r2SCAN+SOC run on monoclinic ordered Pb₃SnSe₃.₅Te₀.₅ (Pm), point defect V_Se× (site 1 of 7), 32-atom supercell, elemental reference states (remark: doubtful: it includes the strain energy of another functional's geometry) finished: formation enthalpy = 2.32 eV
MACE-MPA-0 (machine-learned potential) run on orthorhombic lutetium orthoaluminate (Imma), point defect Liᵢ×, 40-atom supercell, elemental reference states finished: formation enthalpy = 2.89 eV
LDA run on trigonal In₃PSb₂ (P3m1), point defect In_P× (site 1 of 2), 36-atom supercell, elemental reference states (remark: doubtful: it includes the strain energy of another functional's geometry) finished: formation enthalpy = 1.20 eV
r²SCAN run on tetragonal CoK₂CsO₂ (I4/mmm), point defect V_Cs×, 30-atom supercell, elemental reference states finished: formation enthalpy = 0.44 eV
HSE06 run on FeSO4 (Pnma), neutral Li interstitial, 48-atom cell, from the pure elements (remark: doubtful: it includes the strain energy of another functional's geometry) finished: formation enthalpy = 0.43 eV
r2SCAN+SOC run on trigonal CuAgIrY₃Mg₃ (P3), point defect Mg_Y×, 27-atom supercell, elemental reference states (remark: doubtful: it includes the strain energy of another functional's geometry) finished: formation enthalpy = 0.92 eV
GGA-PBEsol run on hexagonal TlNaO₂ (P6₃/mmc), point defect V_O×, 32-atom supercell, elemental reference states finished: formation enthalpy = 2.40 eV
PET-MAD-S 1.6+D3(BJ) (machine-learned potential) run on triclinic Zn₆HgTe₇ (P1), point defect Zn_Te× (site 6 of 7), 28-atom supercell, elemental reference states finished: formation enthalpy = 3.79 eV
PET-OMat-S+D3(BJ) (machine-learned potential) run on triclinic AlGa₆Sb₇ (P1), point defect Ga_Sb× (site 2 of 7), 28-atom supercell, elemental reference states finished: formation enthalpy = 1.11 eV
HSE06 run on tetragonal Sn₄Ga₃MgSr₂ (P4̄m2), point defect Sr_Sn× (site 2 of 3), 30-atom supercell, elemental reference states (remark: doubtful: it includes the strain energy of another functional's geometry) finished: formation enthalpy = 0.17 eV
SCAN+rVV10 run on monoclinic Cr₅NaSe₈ (C2/m), point defect Seᵢ×, 28-atom supercell, elemental reference states (remark: doubtful: it includes the strain energy of another functional's geometry) finished: formation enthalpy = 1.15 eV
MS-B86bl run on monoclinic Bi₃ScS₆ (P2₁/m), point defect V_Sc×, 40-atom supercell, elemental reference states (remark: doubtful: it includes the strain energy of another functional's geometry) finished: formation enthalpy = 7.15 eV
r2SCAN+D3(BJ)+SOC run on monoclinic ordered GaTe₀.₃₇₅Se₀.₆₂₅ (Cm), point defect V_Se× (site 3 of 5), 32-atom supercell, elemental reference states (remark: doubtful: it includes the strain energy of another functional's geometry) finished: formation enthalpy = 3.40 eV
MS0 run on monoclinic Al₄In₃As₄Sb₃ (Cm), point defect In_Sb× (site 1 of 3), 42-atom supercell, elemental reference states (remark: doubtful: it includes the strain energy of another functional's geometry) finished: formation enthalpy = 2.13 eV
MS0 run on orthorhombic Sc₃Te₄ (Pbam), point defect V_Te× (4-fold site), Sc-rich limit, 28-atom supercell (remark: doubtful: it includes the strain energy of another functional's geometry) finished: formation enthalpy = 1.36 eV
HSE06 run on monoclinic ZnCu₃ (C2/m), point defect V_Cu× (site 1 of 3), Zn-rich limit, 32-atom supercell (remark: doubtful: it includes the strain energy of another functional's geometry) finished: formation enthalpy = 0.75 eV